With r2SCAN, we obtain for La4Rh2Zn5 (P2/m) a nearest neighbours (Zn–Zn) of 2.58 Å, a nearest neighbours (Rh–Zn) of 2.68 Å and a nearest neighbours (La–Rh) of 2.81 Å.